Simulation summary

1. tetragonal HfTi2Ge (1 1 0) surface (#86), slab: large: the study of adsorption in BEEF-vdW (on RPBE's structures) BEEF-vdW error estimate for E_ads(H) 0.10 eV
2. hexagonal Rh2Zn3Sn2 (#194): DFT (r2SCAN) mass per unit volume 8.71 g/cm³, formation energy with respect to competing phases 35 meV atom⁻¹, cohesive energy E_c 3.48 eV/atom, electronic DOS g(E_F) 0.42 per eV per atom
3. tetragonal TaMoB (#127): DFT (r2SCAN) shear elastic modulus 169 GPa, Young's modulus of elasticity 421 GPa
4. mullite-type YMn2O5: hybrid DFT (HSE06) calculated smallest valence-to-conduction band separation at the same k-point 3.07 eV [experiment: optical gap = 1.21 eV]